Ni₁₁Hf₉ (space group I4/m); DFT-r2SCAN; crystal density: 12.17 g/cm³; energy above the lowest-energy combination of other phases: 76 meV/atom; cohesive energy of the solid: 5.85 eV/atom; DOS(EF): 0.50 per eV per atom
Ag₃SI (space group Pmc2₁); rev-vdW-DF2; heat of formation: -0.07 eV/atom
Co₇Fe₅Si₈ (space group Pm); DFT-r2SCAN; heat of formation: -0.35 eV/atom
Ga₄Hf₄ScSb (space group Pmmn); DFT-r2SCAN; crystal density: 9.73 g/cm³; energy above the lowest-energy combination of other phases: 59 meV/atom; cohesive energy of the solid: 4.99 eV/atom; DOS(EF): 0.37 per eV per atom
SnPdTl₂S₄ (space group I4/mcm); r2SCAN+rVV10; heat of formation: -0.48 eV/atom
NiAlB₂O₆ (space group P1̄); r2SCAN+U; modulus of elasticity in shear: 118 GPa; modulus of elasticity in tension: 292 GPa
W₂Cl₇ (space group P4₂/mmc); r2SCAN+U+rVV10; net spin moment: 0.00 μB/atom
Bi₂O₃ (space group Pnma); r2SCAN+D4; heat of formation: -1.22 eV/atom; vs measured: Bi2O3 (P21/c): formation enthalpy -573.9 kJ/mol
PtCo₃ (space group I4/mmm); DFT-r2SCAN; maximum local magnetic moment: 2.10 μ_B; magnetic polarization J: 1.50 T; absolute spin polarisation at the Fermi level: 69 %; FM stabilisation energy against the most favourable competing order: 60 meV per magnetic atom; vs measured: PtCo3 (hexagonal, P63/mmc): saturation magnetisation 1.382 T
Bi₂LiO₂Br₃ (space group I4/mmm); r2SCANh; calculated band gap: 2.32 eV
AuRbCl₃ (space group I4/mmm), gap: HSE06, wavelength: 589, thickness: 500; r2SCAN+rVV10 with independent particles and HSE06's gap; ion-clamped dielectric constant within the independent-particle approximation (IPA): 11.35
MnLiGe₂O₆ (space group C2/c); r2SCAN+U; calculated smallest valence-to-conduction band separation at the same k-point: 1.52 eV
Bi₂PtTi₄ (space group I4/mcm); DFT-r2SCAN; net spin moment: 0.57 μB/atom
WTeSe (space group Pm); DFT-HSE06; calculated band gap: 1.51 eV
Na2CrF4 (space group P21/c); DFT-r2SCAN (remark: the magnetic order is undecided); net spin moment: 0.57 μB/atom
FeNiNa₂O₄ (space group P2/c); DFT-r2SCAN; heat of formation: -1.56 eV/atom
ZnFeBTe4O12 (space group I212121); r2SCAN+U; atomic volume: 15.4 Å³ per atom
In₂FeO₅H (space group P3̄m1); r2SCAN+rVV10; crystal density: 6.02 g/cm³; energy above the lowest-energy combination of other phases: 37 meV/atom; cohesive energy of the solid: 4.68 eV/atom
Al₂B₃O₆N (space group R3m); DFT-r2SCAN; atomic volume: 8.4 Å³ per atom
La(CN2)I (space group P21/m); r2SCAN+rVV10; heat of formation: -1.17 eV/atom
CaGeF6 (space group Imma); DFT-r2SCAN; crystal density: 2.26 g/cm³; energy above the lowest-energy combination of other phases: 111 meV/atom; cohesive energy of the solid: 4.59 eV/atom
In₂NaPS₂ (space group I4̄m2); DFT-r2SCAN; atomic volume: 26.6 Å³ per atom
Ti₇B₁₀C₂ (space group P6̄m2); DFT-PBE; compression modulus: 250 GPa
Al₃La₂I₁₂Cl₃ (space group R32); DFT-r2SCAN; atomic volume: 66.7 Å³ per atom
VLiF₆ (space group R3̄); r2SCAN+U; calculated smallest valence-to-conduction band separation at the same k-point: 3.65 eV
K6BiH2Br (space group Pmn21); r2SCAN+rVV10; net spin moment: 0.00 μB/atom
MnCrSbO6 (space group P312); DFT-r2SCAN; maximum local magnetic moment: 2.42 μ_B; magnetic polarization J: 0.00 T; FM stabilisation energy against the most favourable competing order: -30.7 meV per magnetic atom
CsZnFeTe3 (space group Ama2); r2SCAN+rVV10; atomic volume: 33.9 Å³ per atom
RbVO3 (space group Pbcm); r2SCAN+rVV10; modulus of elasticity in shear: 15.8 GPa; modulus of elasticity in tension: 41.1 GPa
Ho₂CaO₄ (space group Fd3̄m); DFT-r2SCAN; crystal density: 6.62 g/cm³
Bi₃Sn₄Pt₂ (space group R3̄m); DFT-r2SCAN; crystal density: 10.24 g/cm³; energy above the lowest-energy combination of other phases: 76 meV/atom; cohesive energy of the solid: 3.69 eV/atom; DOS(EF): 0.46 per eV per atom
Y2Hf3Os2Ir3 (space group P4/mmm); DFT-PBE; crystal density: 14.94 g/cm³; cohesive energy of the solid: 7.40 eV/atom; DOS(EF): 0.34 per eV per atom